Simulation summary

[PBEsol] bulk diffusion of Cl in fcc Rh (remark: the same calculation in r2SCAN missed its lab check): Em of the substitutional Cl–Rh vacancy pair = 2.39 eV, migration barrier of the Cl interstitial or interstitialcy = 1.51 eV
[HSE06] tungsten on the gallium site with added fluorine near the interface of a-HfO2 on a-InGaZnO4, 1.4 Å from interface 1 on the amorphous InGaZnO4 side (remark: one site in one model; shallow levels aren't counted; includes a wider rearrangement of the stack): charge state stable throughout the band gap of amorphous InGaZnO4 = 2 e